{"compound": "InGaZnO4", "space_group": "P2/m", "system": "defect pair of Zn on the Ga site and a Mg-on-Zn substitution (Zn_Ga–Mg_Zn), row-ordered Ga/Zn, q = 0, S = 1/2, approximately C1 symmetry", "method": "DD-PBE0 on HSE06 geometries", "net spin on all the Ga atoms [electrons]": -0.01, "net spin on all the In atoms [electrons]": 0.00, "net spin on all the Mg atoms [electrons]": -0.01, "net spin on all the O atoms [electrons]": 1.01, "net spin on all the Zn atoms [electrons]": 0.01}